{"formula": "Mg2ScNbN4", "sg": "P2/m", "case": "holes", "xc": "r2SCAN with spin–orbit coupling", "remark": "The undoped crystal's own electrons and holes change the coefficient by 10 μV/K or more up to 10¹⁸ per cm³ at 600 K and up to 10¹⁹ at 900 K, and the second set's often at heavier doping and lower temperature too. Those values, of which some even have their sign reversed, hang on the gap, and on giving electrons and holes the same relaxation time. r2SCAN usually makes a gap too narrow. HSE06 gives these bands a gap of 1.08 eV", "thermoelectric power at 900 K and a carrier density of 1e+18 cm⁻³ [uV/K]": -45, "thermoelectric power at 900 K and a carrier density of 1e+19 cm⁻³ [uV/K]": 338, "thermoelectric power at 900 K and a carrier density of 1e+20 cm⁻³ [uV/K]": 342, "thermoelectric power at 900 K and a carrier density of 1e+21 cm⁻³ [uV/K]": 170}